First-principles data

| Formula | Space group | Theory | Shortest W nearest-neighbour distance [Å] | Largest W–ligand distance in the first coordination shell [Å] |
|---|---|---|---|---|
| SnWO5 | #6 | GGA-PBEsol | 1.799 | 2.044 |